Calculated properties

Task: estimate the r²SCAN+U result for MnZrO3 in R-3.
Answer: formation energy from the elements -3.05 eV per atom